1. YAl3N4 (space group No. 221), same cell size and shape as ScAl3N4: DFT-r2SCAN computed band-gap energy 2.23 eV